DFT results

Li3LuBr6 (lithium lutetium bromide) [#5], neutral Br vacancy defect (v_Br) (site 2 of 3), supercell of 30 atoms by mBEEF => net spin magnetization integrated over the cell 1 μB, largest single-site spin moment (m_max) 0.205 μB
Y2SSeH2 [P-3m1], neutral Y vacancy, 24-atom cell by DFT-LDA (remark: doubtful: the moment doesn't fit the electron count, so bands are partly filled on this k-mesh) => net spin magnetization integrated over the cell 1.886 μB, largest single-site spin moment (m_max) 0.112 μB
Co2FeSi (cobalt iron silicide) [#225], Pd incorporated on the Fe sublattice (Pd_Fe), 1/8 substitution by DFT (r2SCAN) (remark: doubtful) => net spin magnetization integrated over the cell 41.69 μB
Rb-Na-Mg-Bi compound RbNaMg2Bi2 [#99], Li incorporated on the Mg sublattice (Li_Mg), 1/8 substitution by MGGAC (remark: doubtful) => net spin magnetization integrated over the cell 0.325 μB, largest single-site spin moment (m_max) 0.057 μB